r²SCAN+rVV10 gives Br-substituted γ-InSe (R3m, 6.25% Br on the Se site, 1.1×10²¹ cm⁻³) (bulk layered crystal, periodic array of neutral dopants, site beside 3 In (in its layer's upper half, along z), at the undoped r2SCAN+rVV10 lattice, site symmetry 3m) (remark: not checked against measurements; another form is close in energy, and other methods may prefer it) a fractional change in lattice spacing normal to c if the supercell were relaxed of 0.100 %, a linear lattice strain per unit dopant concentration of 1.35 Å³ and a calculated strain-induced band-gap shift (dopant lattice strain only) of -0.003 eV.